First-principles data

Within RPBE, fcc Cu Σ5 (001) twist grain boundary containing H (one solute atom per 0.64 nm²) (remark: the same calculation in r2SCAN missed its lab check) is found to have a lowest segregation energy, referenced to an interstitial site in bulk Cu (negative values favour segregation) of -0.15 eV.